Computed values

When TlVCl$_3$ [P6$_3$/mmc, #194] is calculated with r²SCAN+U, the maximum on-site magnetic moment is 2.44 μB, the μ$_{0M}$ is 0.00 T and the magnetic energy difference ΔE = E$_{other}$ − E$_{FM}$ (lowest-energy other order) is -112.8 meV per magnetic atom. We ran DFT (r2SCAN) on LiMnCl$_3$ [P1, #1] and found that its maximum on-site magnetic moment is 4.42 μB, its μ$_{0M}$ is 0.28 T and its magnetic energy difference ΔE = E$_{other}$ − E$_{FM}$ (lowest-energy other order) is -27 meV per magnetic atom. We ran r²SCAN+U on K2Ti3F11 [Pmm2] and found that its maximum on-site magnetic moment is 0.71 μB, its μ$_{0M}$ is 0.00 T and its magnetic energy difference ΔE = E$_{other}$ − E$_{FM}$ (lowest-energy other order) is -14.6 meV per magnetic atom. When Y$_5$U$_2$O$_{12}$ [P1, #1] is calculated with r²SCAN+U (remark: the magnetic order is undecided), the maximum on-site magnetic moment is 1.61 μB, the μ$_{0M}$ is 0.13 T and the magnetic energy difference ΔE = E$_{other}$ − E$_{FM}$ (lowest-energy other order) is 0.0 meV per magnetic atom. When LiTiO2 [Fd-3m] is calculated with DFT (r2SCAN), the maximum on-site magnetic moment is 0.57 μB, the μ$_{0M}$ is 0.03 T, the Fermi-level spin polarization magnitude is 14 % and the magnetic energy difference ΔE = E$_{other}$ − E$_{FM}$ (lowest-energy other order) is -8 meV per magnetic atom. We ran r²SCAN+U on BaFe2CmO5 [P4/mmm] and found that its maximum on-site magnetic moment is 6.51 μB, its μ$_{0M}$ is 0.00 T and its magnetic energy difference ΔE = E$_{other}$ − E$_{FM}$ (lowest-energy other order) is -95 meV per magnetic atom. We ran r²SCAN+U on Ba8Mn13Pd3O40 [P2/m] (remark: the magnetic order is undecided) and found that its maximum on-site magnetic moment is 2.70 μB, its μ$_{0M}$ is 0.21 T and its magnetic energy difference ΔE = E$_{other}$ − E$_{FM}$ (lowest-energy other order) is -33 meV per magnetic atom. We ran r²SCAN+rVV10 on VMnNi$_6$ [P4/mmm, #123] and found that its maximum on-site magnetic moment is 3.67 μB, its μ$_{0M}$ is 0.69 T, its Fermi-level spin polarization magnitude is 35 % and its magnetic energy difference ΔE = E$_{other}$ − E$_{FM}$ (lowest-energy other order) is 86.4 meV per magnetic atom. When FePtSi [Pnma, #62] is calculated with DFT (r2SCAN), the maximum on-site magnetic moment is 2.64 μB, the μ$_{0M}$ is 0.00 T, the Fermi-level spin polarization magnitude is 0.0 % and the magnetic energy difference ΔE = E$_{other}$ − E$_{FM}$ (lowest-energy other order) is -17 meV per magnetic atom. When RbBiFe$_2$O$_5$ [P2/c, #13] is calculated with r²SCAN+U, the maximum on-site magnetic moment is 3.68 μB, the μ$_{0M}$ is 0.00 T and the magnetic energy difference ΔE = E$_{other}$ − E$_{FM}$ (lowest-energy other order) is -269.9 meV per magnetic atom. We ran hybrid DFT (HSE06) on CsRbTc$_2$Cl$_6$ [Fm$\bar{3}$m, #225] and found that its maximum on-site magnetic moment is 3.75 μB, its μ$_{0M}$ is 0.00 T and its magnetic energy difference ΔE = E$_{other}$ − E$_{FM}$ (lowest-energy other order) is -219 meV per magnetic atom. When NaCuF$_4$ [Cmc2$_1$, #36] is calculated with r²SCAN+rVV10, the maximum on-site magnetic moment is 1.12 μB, the μ$_{0M}$ is 0.00 T and the magnetic energy difference ΔE = E$_{other}$ − E$_{FM}$ (lowest-energy other order) is -228 meV per magnetic atom. We ran DFT (r2SCAN) on Mn$_3$Os [P4/mmm, #123] and found that its maximum on-site magnetic moment is 3.61 μB, its μ$_{0M}$ is 0.81 T, its Fermi-level spin polarization magnitude is 17 % and its magnetic energy difference ΔE = E$_{other}$ − E$_{FM}$ (lowest-energy other order) is -468 meV per magnetic atom. We ran DFT (r2SCAN) on stannite-type Cu$_2$FeGeSe$_4$ and found that its maximum on-site magnetic moment is 3.28 μB, its μ$_{0M}$ is 0.00 T and its magnetic energy difference ΔE = E$_{other}$ − E$_{FM}$ (lowest-energy other order) is -19 meV per magnetic atom. We ran r²SCAN+rVV10 on Mn$_2$TiO$_6$ [Pm, #6] (remark: the magnetic order is undecided) and found that its maximum on-site magnetic moment is 2.50 μB, its μ$_{0M}$ is 0.39 T and its magnetic energy difference ΔE = E$_{other}$ − E$_{FM}$ (lowest-energy other order) is -33 meV per magnetic atom. We ran DFT (PBE) on Ba$_3$Cr$_4$Mn$_2$As$_6$ [Immm, #71] and found that its maximum on-site magnetic moment is 3.19 μB, its μ$_{0M}$ is 0.00 T, its Fermi-level spin polarization magnitude is 0.0 % and its magnetic energy difference ΔE = E$_{other}$ − E$_{FM}$ (lowest-energy other order) is -146 meV per magnetic atom. We ran DFT (r2SCAN) on NiTaReO$_6$ [P4$_2$nm, #102] and found that its maximum on-site magnetic moment is 1.56 μB, its μ$_{0M}$ is 0.00 T and its Fermi-level spin polarization magnitude is 100 %. When FePbAs [Pmma, #51] is calculated with DFT (r2SCAN), the maximum on-site magnetic moment is 2.91 μB, the μ$_{0M}$ is 0.00 T, the Fermi-level spin polarization magnitude is 0.0 % and the magnetic energy difference ΔE = E$_{other}$ − E$_{FM}$ (lowest-energy other order) is -8 meV per magnetic atom. We ran r²SCAN+rVV10 on EuBi2O4Cl [P4/mmm] and found that its maximum on-site magnetic moment is 5.99 μB, its μ$_{0M}$ is 0.00 T and its magnetic energy difference ΔE = E$_{other}$ − E$_{FM}$ (lowest-energy other order) is -3 meV per magnetic atom. We ran DFT (r2SCAN) on MnCo2Pt [P4/mmm] and found that its maximum on-site magnetic moment is 3.78 μB, its μ$_{0M}$ is 1.80 T, its Fermi-level spin polarization magnitude is 45 % and its magnetic energy difference ΔE = E$_{other}$ − E$_{FM}$ (lowest-energy other order) is 59.7 meV per magnetic atom. We ran DFT (r2SCAN) on ScFe6P4 [P-6m2] and found that its maximum on-site magnetic moment is 2.25 μB, its μ$_{0M}$ is 0.00 T, its Fermi-level spin polarization magnitude is 0.0 % and its magnetic energy difference ΔE = E$_{other}$ − E$_{FM}$ (lowest-energy other order) is -55 meV per magnetic atom. When MnPtAs [P4/nmm, #129] is calculated with DFT (r2SCAN), the maximum on-site magnetic moment is 4.02 μB, the μ$_{0M}$ is 0.96 T, the Fermi-level spin polarization magnitude is 39 % and the magnetic energy difference ΔE = E$_{other}$ − E$_{FM}$ (lowest-energy other order) is 46 meV per magnetic atom. We ran r²SCAN+U+rVV10 on VCl$_3$ [C2/c, #15] and found that its maximum on-site magnetic moment is 1.68 μB, its μ$_{0M}$ is 0.00 T and its magnetic energy difference ΔE = E$_{other}$ − E$_{FM}$ (lowest-energy other order) is -59 meV per magnetic atom. We ran r²SCAN+U on Cs$_3$NiSiO$_5$ [P2$_1$, #4] (remark: the magnetic order is undecided) and found that its maximum on-site magnetic moment is 0.85 μB, its μ$_{0M}$ is 0.06 T and its magnetic energy difference ΔE = E$_{other}$ − E$_{FM}$ (lowest-energy other order) is 0.0 meV per magnetic atom.